At the DD-PBE0 on HSE06 geometries level, the Cl-N pair (Cl_O–N_O) in monoclinic zirconium(IV) oxide [P21/c] (charge +1, spin 1/2, on the O site with 3 Zr at a mean 2.09 Å and the O site with 3 Zr at a mean 2.09 Å, about C1 symmetry, nucleus: Zr with 5 O at 2.04 to 2.24 Å, 1 N at 2.16 Å and 1 Cl at 2.63 Å, 2.16 Å from the atom with the most spin) (remark: this charge is never the stable one; the sign means little, as η is near 1) shows a ⁹¹Zr nuclear quadrupole coupling constant (NQCC) of -37.2 MHz.

At the DD-PBE0 on HSE06 geometries level, the Y-Y pair (Y_Hf–Y_Zr) in ordered Hf0.5Zr0.5O2 [Pc] (polar orthorhombic phase, Hf and Zr in alternate (001) planes, charge -1, spin 1/2, about C1 symmetry, nucleus: Zr with 7 O at 1.98 to 2.26 Å, 3.09 Å from the atom with the most spin) (remark: this charge is never the stable one) shows a ⁹¹Zr nuclear quadrupole coupling constant (NQCC) of 26.3 MHz and a net spin within the atom's Voronoi cell of -0.006 electrons.

At the PBEsol on HSE06 geometries level, the Sc-Zr pair (Sc_Hf–Zr_Hf) in baddeleyite-type hafnium(IV) oxide (charge 0, spin 1/2, about C1 symmetry, nucleus: Zr with 7 O at 2.02 to 2.28 Å, part of the defect, 3.77 Å from the atom with the most spin) shows a ⁹¹Zr nuclear quadrupole coupling constant (NQCC) of -22.9 MHz and a net spin within the atom's Voronoi cell of -0.002 electrons.

According to PBEsol on HSE06 geometries, the Y-Zr pair (Y_Al–Zr_Al) in α-aluminum(III) oxide (charge 0, spin 1/2, about C3 symmetry, nucleus: Zr with 6 O at 2.05 to 2.16 Å, part of the defect and with the most spin) (remark: not checked against measurements) has a ⁹¹Zr nuclear quadrupole coupling constant (NQCC) of 2.38 MHz.

At the r²SCAN on HSE06 geometries level, the N-vacancy pair (N_O–V_O) in zirconium(IV) silicate [I41/amd] (charge +2, spin 1/2, about Cs symmetry, nucleus: Zr with 6 O at 2.05 to 2.33 Å and 1 N at 2.23 Å, 2.23 Å from the atom with the most spin) shows a ⁹¹Zr nuclear quadrupole coupling constant (NQCC) of -56.1 MHz and a net spin within the atom's Voronoi cell of -0.010 electrons.

According to PBEsol on HSE06 geometries, C on N's site next to Zr on Al's site in wurtzite AlN [P63mc] (charge +1, spin 1/2, about C3v symmetry, nucleus: Zr with 3 N at 2.04 Å and 1 C at 2.10 Å, part of the defect, 2.1 Å from the atom with the most spin) has a ⁹¹Zr nuclear quadrupole coupling constant (NQCC) of -42.4 MHz and a net spin within the atom's Voronoi cell of 0.123 electrons.

According to HSE06, the Zr-O pair (Zr_Si–O_i) in low quartz (silicon(IV) oxide) (charge +1, spin 1/2, about C1 symmetry, nucleus: Zr with 6 O at 1.89 to 2.52 Å, part of the defect, 2.32 Å from the atom with the most spin) has a ⁹¹Zr nuclear quadrupole coupling constant (NQCC) of -66.3 MHz, a η of 0.33, a net spin within the atom's Voronoi cell of -0.004 electrons, a s-orbital spin population in the atom's PAW sphere of -0.001 electrons and a d-orbital spin population in the atom's PAW sphere of -0.004 electrons.